DFT results

H interstitial near the interface between Al<sub>2</sub>O<sub>3</sub> and In-terminated InP(001), 0.3 Å into the InP from interface 2, the lower cation-terminated (001) face of InP against Al2O3, bonded to 1 O at charge +1, bonded to 1 O at charge -1 | TASK (remark: one site in one model; includes a wider rearrangement of the stack; the H stays a proton, with its electrons on the stack's own atoms; not converged with the cell's size; the same calculation in HSE06 missed its lab check) | transition level above valence band of InP (0/-1): 1.78 eV